[r2SCAN meta-GGA] Hf2KCs3O6 [No. 2]: modulus of rigidity (G) = 21 GPa, modulus of elasticity = 54 GPa
[DFT (PBEsol)] Ag3MgCa3 [No. 63]: total magnetic moment per atom = 0.00 μ_B/atom
[HSE06 hybrid DFT] rocksalt scandium phosphide [No. 225]: theoretical band-gap energy = 0.00 eV; vs experiment: band gap = 1.1 eV (p to d gap)
[Meep, on r²SCAN+U with the gap of HSE06] PdNiZnO4 [No. 91], gap: HSE06, wavelength: 248, period: 100, width: 30, height: 150: extinction ratio of the wire-grid polariser at a wavelength of 248 nm = 32.0 dB, transmission of the wire grid at 248 nm = 45 %
[r2SCAN meta-GGA] ordered Hg0.5Cd0.5Te [No. 160], (11-20) surface plane: surface energy γ = 0.21 J/m²
[HSE06 hybrid DFT] InNbRu2 [No. 225]: theoretical direct gap Eg^dir = 0.61 eV
[r2SCAN meta-GGA] SnAl2BeP4 [No. 82]: calculated density = 3.13 g/cm3, decomposition energy ΔEd (compound minus competing phases) = 9 meV atom⁻¹, E_coh per atom = 3.99 eV atom⁻¹
[r2SCAN meta-GGA] Ti2Be3Ge [P63/mmc], (11-22) surface: surface energy γ = 2.17 J/m²
[isotropic Eliashberg theory in r²SCAN] Pt3Zr3Hf2 [No. 193]: superconducting transition temperature from isotropic Eliashberg theory = 3.7 K
[r2SCAN meta-GGA] AlCl3 (aluminum chloride) [No. 214], (411) surface plane: surface energy γ = 0.09 J/m²
[r2SCAN meta-GGA] Fe2VAl [Fm-3m], (100) surface, no spin (remark: may be polar): surface energy γ = 3.85 J/m²
[r2SCAN meta-GGA] YB2C [No. 55]: atomic volume = 10.8 Å^3/atom
[HSE06 hybrid DFT] GaZnAsS [No. 25]: theoretical band-gap energy = 1.18 eV
[Boltzmann equation in PET-OMat, on a structure that the potential relaxed and DFT didn't] PrSr2As2Br [No. 164], temperature: 300: isotropic average of the lattice thermal conductivity κl at room temperature from MLP-based BTE calculations = 1.34 W/mK, lattice thermal conductivity (LTC) along the highest-LTC direction, MLFF-based BTE, 300 K = 1.74 W/mK, lattice contribution to the thermal conductivity at room temperature, minimized over direction (Boltzmann equation, ML interatomic potential) = 0.55 W/mK, anisotropy factor κ_lat(max)/κ_lat(min) at room temperature from the BTE with MLIP force constants = 3.15, κL,avg (300 K, isotopically pure, BTE, MLIP) = 1.34 W/mK, avg. phonon linewidth/frequency (300 K, BTE, ML potential) = 2.71 %
[r2SCAN meta-GGA] CoRuN2 [I-42d]: max. atomic moment = 0.96 μB, spontaneous magnetization = 0.19 T, magnitude of the spin polarization at the Fermi level = 19 %, energy by which FM order is favored over the best competing order = 14 meV per magnetic atom
[DFT (PBEsol)] CdAg4Ba [No. 65], (010) surface plane: surface energy γ = 0.73 J/m²